Q: What does HISS give for CdHg3Te4 in #160 (P = 2 GPa)?
A: The theoretical band gap is 0.7 eV.

Task: estimate the PBEsol+DMFT result for SrLaCo2N2 in P-4m2.
Answer: largest lasting moment of a d shell in the paramagnet 0.914 μB, largest instantaneous moment of a d shell 1.652 μB and mass enhancement of the quasiparticles 2.806

Q: What does r²SCAN give for Ge3C in #160 (-2.25% uniaxial strain parallel to [11-20]) (remark: doubtful)?
A: The electron-phonon coupling constant λ is 0.230 and the electrons' mean free path at 300 K is 11.07 nm.

Task: estimate the HSE06 result for KNbO3 in P4mm (+2% uniaxial strain along [001]).
Answer: theoretical smallest direct gap 3.957 eV